Calculated properties

## ordered InSb₀.₂₅As₀.₇₅ [P-43m]
DFT-PBE results
excess enthalpy over a mechanical mixture of F-43m InAs and F-43m InSb: 16.75 meV per atom